Within HSE06-D3//r2SCAN+rVV10, benzotriazole adsorbed on hydroxylated anatase TiO2(001), with 4.7 terminal OH per nm² (coverage 0.78 per nm², intact) (remark: not checked against measurements; the real surface's reconstruction is left out) is found to have an adsorption energy (negative if bound) of -1.17 eV.

An O atom (bonded to 4 Ga; 3.18 Å from the defect) at interstitial H (charge +1; as a hydroxyl; nearest metals Ga at 2.4 Å, Ga at 2.5 Å, Ga at 2.6 Å, Ga at 2.6 Å and Ga at 2.7 Å) in amorphous Ga<sub>2</sub>O<sub>3</sub> was studied in DFT-r2SCAN (remark: not checked against measurements; a learned potential made the glass; without the cell's charged background, about 0.2 eV higher per unit of positive charge; with the core hole its sign may differ), where its initial-state O 1s binding-energy shift (relative to its element's mean in the defect-free film) equals 0.42 eV and its initial-state O 1s binding-energy shift (relative to the same atom without the defect) equals 0.21 eV.

the gas-phase reaction TiHBr3 → TiBr2 + HBr was studied in PBE0-D3(BJ), where its magnitude of the transition state's imaginary frequency equals 492 cm-1, its Ti-H distance in the transition state (breaking bond) equals 2.555 Å, its Ti-Br distance in the transition state (breaking bond) equals 2.651 Å and its Br-H distance in the transition state (forming bond) equals 1.452 Å.

Within DD-RSH-CAM, a Ta-on-Cd substitution (Ta<sub>Cd</sub>) in zinc-blende CdS (space group F-43m) (remark: spin-orbit coupling matters here, and is left out; less sure for a partly filled d or f shell) is found to have a transition level above valence band (+3/+2) of 1.33 eV, a transition level below conduction band (+3/+2) of 1.35 eV, a transition level above valence band (+2/+1) of 1.75 eV and a transition level below conduction band (+2/+1) of 0.93 eV.

the gas-phase dissociation As(SiMe3)Cl2⁻ → As(SiMe3)Cl + Cl⁻ was studied in ωB97M-V//ωB97X-D3(BJ) (remark: not checked against measurements), where its dissociation energy at 0 K equals 1.29 eV.

Within harmonic transition-state theory on RPBE//rev-vdW-DF2, *HCOOH → *COOH + *H over Cu(111) (remark: the reactant is unbound in this method, so this means little) is found to have a log10 of the forward rate constant in s⁻¹ (200 °C) of -0.6, a log10 of the forward rate constant in s⁻¹ (300 °C) of 1.7 and a log10 of the forward rate constant in s⁻¹ (400 °C) of 3.3.

Within HSE06 on r2SCAN geometries, a Zn atom (bonded to 4 O; 3.43 Å from the defect) at interstitial H (charge -1; as a hydroxyl; nearest metals Zn at 2.4 Å, Ga at 2.5 Å, In at 2.5 Å, In at 2.8 Å and Ga at 3.2 Å) in a-InGaZnO<sub>4</sub> at a low density of 5.53 g/cm³ (remark: such values missed their lab check; a learned potential made the glass; metals trap two of the electrons, and in HSE06 such forms are almost never as stable as charge +1; includes a lasting rearrangement of the glass) is found to have a quadrupole coupling C_Q of ⁶⁷Zn of -21.1 MHz.

Within RPBE ΔSCF on r2SCAN+rVV10 geometries, a Ru atom (bonded to 7 C, and to W of the surface) of intact adsorbed tricarbonyl(2,3-dimethylbutadiene)ruthenium on uncovered (110) face of tungsten (coverage = 0.88/nm2) (remark: its lab check passed, but had no case like this; its calibration, in a metal, may not carry over; at best metastable, as a reacted form is lower; less sure for a transition metal in a compound) is found to have a core-level Ru 3d5/2 binding energy (from the Fermi level, calibrated to one measured line) of 280.72 eV.

Within r2SCAN+rVV10//rev-vdW-DF2, *CCHCH<sub>2</sub>CC → *CCHCHCC + *H over Ru(0001) (remark: the same calculation in rev-vdW-DF2 missed its lab check) is found to have an activation barrier from the adsorbed reactant of 0.81 eV.

Within HSE06-D3(BJ)//r2SCAN+rVV10, the reaction O-H* + Hf(MeCp)2Me2 → O-Hf(MeCp)2Me* + CH4 (Hf(MeCp)2Me2 = dimethylbis(methylcyclopentadienyl)hafnium) at a full inhibitor layer of (dimethylamino)trimethylsilane (bound by SiMe3(NMe2) + H* → SiC3H9* + C2H7N; 2.8 per nm²) on amorphous SiO<sub>2</sub> with 4.1×10¹⁴ OH/cm² (1.45 nm² supercell) (remark: not checked against measurements; from a constrained structure, not a true saddle; one patch of a glass that a learned potential made; the slab has a lower form) is found to have a transition-state energy (relative to the separated reactants) of 1.77 eV, an activation barrier (from the adsorbed state) of 2.49 eV and a shift of the transition-state energy by the inhibitor (inhibited less uninhibited surface, each at its best site) of 2.36 eV.

A N-on-C substitution adjacent to the Si vacancy (N<sub>C</sub>–V<sub>Si</sub>) in 4H-SiC (energetically preferred configuration in each charge state) was studied in DD-r2SCAN (remark: not checked against measurements), where its relaxation volume (charge 0) equals 0.6 Å³, its slope of the formation energy with tensile biaxial strain in the (001) plane (charge 0) equals 57 meV/%, its slope of the formation energy with tensile strain under uniaxial stress along [100] (charge 0, minimum over orientations) equals 8 meV/% and its slope of the formation energy with tensile strain under uniaxial stress along [100] (charge 0, maximum over orientations) equals 30 meV/%.

Within ωB97X-D3(BJ), gaseous LaHEt2⁺ (doublet, rearranged, cation of: diethylhydridolanthanum) is found to have a Hirshfeld charge on the La atom of 0.95 e and a Hirshfeld spin population on the La atom of 0.12.

a freestanding ZrO<sub>2</sub> membrane with (111) faces and 5 cation layers, derived from the centrosymmetric Pbcn polymorph (orientation given in the axes of a 5.0 × 5.6 × 5.2 Å cell, both faces clean) was studied in one-shot HSE06 on r2SCAN+rVV10 orbitals and geometries (remark: not checked against measurements; the Pbcn crystal isn't quite a minimum; it may have no barrier to the lower form; only metastable; the k-mesh can miss a band edge), where its electron affinity (from the bulk band edge, mean of both faces) equals 1.94 eV.

the gas-phase dissociative electron attachment e⁻ + MoOCl(NEtMe) → MoOCl + NEtMe⁻ was studied in B2GP-PLYP-D3(BJ)//ωB97X-D3(BJ) (remark: not checked against measurements; a ground state's spin is unsure), where its thermochemical threshold energy at 0 K equals 2.94 eV.

V_O near the a-Al<sub>2</sub>O<sub>3</sub>/a-InGa<sub>3</sub>Zn<sub>2</sub>O<sub>8</sub> interface (1.9 Å into the amorphous Al2O3 from interface 2, total charge +1, reaction: H in the O vacancy → the vacancy + H on a nearby anion) was studied in DFT-r2SCAN (remark: one path at one site in one model; not checked against measurements), where its forward barrier equals 2.69 eV, its reverse barrier equals 0.66 eV and its reaction energy (final less initial state) equals 2.03 eV.

the gas-phase reaction Al(C2H5)3 → AlH(C2H5)2 + C2H4 was studied in r2SCAN-D4//PBE0-D3(BJ) (remark: the same calculation in ωB97M-V missed its lab check), where its reaction enthalpy at 298 K equals 127.0 kJ/mol.

Within DFT-r2SCAN, interstitial B at the (111) twin boundary in MnP-type NiSi (one solute atom per 1.14 nm²) (remark: not checked against measurements; the cut leaves faces that lie above the crystal's plain ones) is found to have a Rice-Wang change in the work of separation per solute atom (negative if embrittling) (solute at its most stable site on either fracture surface) of -0.48 eV, a change in the work of separation per area (solute at its most stable site on either fracture surface) of -0.07 J/m² and a free-surface segregation energy from an interstitial site in bulk NiSi (negative if bound) (solute at its most stable site on either fracture surface) of -2.25 eV.

Within ωB97M-V without VV10//ωB97X-D3(BJ), gaseous GeF2(OH)2 (name: difluorodihydroxygermane) is found to have a dipole moment of 0.03 D.

Interstitial H (charge 0; as H on metal; nearest metals Ga at 2.0 Å, Ga at 2.7 Å, Ga at 2.8 Å, Ga at 3.0 Å and Ga at 3.1 Å) in amorphous oxide of In and Ga in the atomic ratio 1:2 was studied in DFT-r2SCAN (remark: not checked against measurements; a learned potential made the glass; this form is never the stable one in HSE06), where its standard deviation of the whole ESR pattern from In, Ga and H hyperfine splittings equals 23.7 mT, its standard deviation of the whole ESR pattern from In, Ga and H hyperfine splittings (without the nucleus that adds most) equals 7.5 mT and its participation ratio of the spin (as a share of a cell of about 180 atoms) equals 0.018.

Within RPBE//rev-vdW-DF2, CH2NC adsorbed on Mo(110) (remark: the same calculation in rev-vdW-DF2 missed its lab check) is found to have a formation energy (against CH4(g), NH3(g) and H2(g)) of 2.98 eV.

Within PBEsol + Boltzmann transport with a constant mean free path, orthorhombic CaPtGe (calcium platinum germanide) (space group Pnma) (r2SCAN-optimized geometry with lattice parameters b < a < c) (remark: not checked against measurements) is found to have a transverse orbital magnetoresistance Δρ/ρ (averaged over three axes, with field times mean free path at 100 T nm) of 2.2 %, a transverse orbital magnetoresistance Δρ/ρ (averaged over three axes, with field times mean free path at 1000 T nm) of 39 %, a longitudinal orbital magnetoresistance Δρ/ρ (averaged over three axes, with field times mean free path at 100 T nm) of 0.86 % and a longitudinal orbital magnetoresistance Δρ/ρ (averaged over three axes, with field times mean free path at 1000 T nm) of 18 %.

Within HSE06+D3(BJ), a Mo vacancy near the interface of h-BN on monolayer MoS2 (in monolayer MoS<sub>2</sub>, 3.1 Å from interface 2, coordinated by 6 S) (remark: one site in one model; a broken-symmetry spin state) is found to have a net spin moment (charge state +2) of 0.00 μB, a shortest distance across the vacancy, S-S (charge state +2) of 2.08 Å and a largest Hirshfeld spin of one atom, on S (charge state +2) of -0.32 μB.

the gas-phase dissociative ionization e⁻ + Sc(MeCp)2 → Sc(MeCp)⁺ + MeCp + 2 e⁻ was studied in r2SCAN-D4//ωB97X-D3(BJ) (remark: not checked against measurements), where its thermochemical threshold energy at 0 K equals 9.65 eV.

Within DFT-r2SCAN, hexagonal GaN (gallium nitride) (space group P6<sub>3</sub>mc) (wurtzite, under hydrostatic tensile stress) is found to have a volume change (at 12% mean linear strain) of 40.5 % and a volume change (at 12.5% mean linear strain) of 42.4 %.

Within PBEsol on HSE06 geometries, Fe at an interstitial site adjacent to H at an interstitial site (Fe<sub>i</sub>–H<sub>i</sub>) in diamond cubic Si (space group Fd-3m) (charge 0, spin 3/2, about Cs symmetry, nucleus: H with 1 Si at 1.58 Å, part of the defect, 3.47 Å from the atom with the most spin) is found to have an isotropic ¹H hyperfine coupling a of 8.76 MHz, an axial ¹H hyperfine coupling b (A∥ = a + 2b) of 1.32 MHz and a net spin on the atom (in its Voronoi cell) of 0.024 electrons.

Within a collision-limit estimate on ωB97M(2)//PBE0-D3(BJ), the gas-phase reaction GaCl2(NEtMe) → GaCl2 + NEtMe (remark: not checked against measurements) is found to have a log10 of an upper bound on the high-pressure rate constant in s⁻¹ (200 °C) of -15.6, a log10 of an upper bound on the high-pressure rate constant in s⁻¹ (300 °C) of -9.4 and a log10 of an upper bound on the high-pressure rate constant in s⁻¹ (400 °C) of -5.1.

atomic Cl adlayer on Hf/N-terminated HfN(100) (surface cell area 1.03 nm²) was studied in harmonic free energies on r2SCAN+rVV10//rev-vdW-DF2 (remark: not checked against measurements; rough, and ignores reactions), where its equilibrium coverage (200 °C, under 10 Pa of Cl2) equals 9.7 per nm², its equilibrium coverage (300 °C, under 10 Pa of Cl2) equals 9.7 per nm² and its equilibrium coverage (400 °C, under 10 Pa of Cl2) equals 9.7 per nm².

Within DFT-r2SCAN, Al on Ta's site in amorphous TaB2 (mean over sites) (remark: not checked against measurements; a learned potential made the glass; sites were chosen for an easy hop of the host's atom) is found to have a binding energy to a neighbouring Ta vacancy (positive if they attract) of 0.10 eV, a barrier to hop into a neighbouring Ta vacancy of 0.63 eV and an activation energy of the vacancy hop relative to Ta's own (barrier difference less binding) of -1.36 eV.

zinc blende GaN with As on 8.33% of the anion sites (σ = 0, Ga<sub>48</sub>N<sub>44</sub>As<sub>4</sub> supercell) was studied in HSE06 on r2SCAN+rVV10 geometries (remark: not checked against measurements), where its energy relative to the wurtzite phase equals 12.3 meV per formula unit.

Within HISS, Ge on C's site next to a vacancy of C in C (space group Fd-3m) (net spin 1 μB at charge +1 and 2 μB at charge 0) (remark: such values missed their lab check) is found to have an emission width at 0 K (electron capture at charge +1) of 0.17 eV and an emission width at 0 K (hole capture at charge 0) of 0.15 eV.

Within LAK ΔSCF on r2SCAN geometries, a Ga atom (with a share of the trapped electrons; neighbours O at 1.86, 1.91 and 1.95 Å; nearest metal In at 2.60 Å; 2.54 Å from the defect) at an O vacancy holding one H (charge -1; as H on metal; the missing O was bonded to 2 In, 1 Ga and 1 Zn; nearest metals In at 2.0 Å, Zn at 2.0 Å, Ga at 2.5 Å, In at 2.6 Å and Zn at 3.1 Å) in amorphous InGaZnO_x (In/Ga/Zn molar ratio 1/3/6) (remark: not checked against measurements; a learned potential made the glass; the structure isn't a minimum in HSE06; metals trap two of the electrons, and in HSE06 such forms are almost never as stable as charge +1; includes a lasting rearrangement of the glass; without the cell's charged background, about 0.2 eV higher per unit of positive charge) is found to have a core-level Ga 2p binding-energy shift (relative to its element's mean in the defect-free film) of -0.59 eV.

A Zn atom (bonded to 4 O; 2.59 Å from the defect) at interstitial H (charge -1; as a hydroxyl; nearest metals Zn at 2.6 Å, In at 2.7 Å, In at 2.7 Å, In at 2.8 Å and Zn at 3.0 Å) in amorphous InGaZnO_x (In/Ga/Zn molar ratio 2/1/2) was studied in HSE06 on r2SCAN geometries (remark: such values missed their lab check; a learned potential made the glass; metals trap two of the electrons, and in HSE06 such forms are almost never as stable as charge +1; includes a lasting rearrangement of the glass), where its quadrupole coupling C_Q of ⁶⁷Zn equals -19.8 MHz.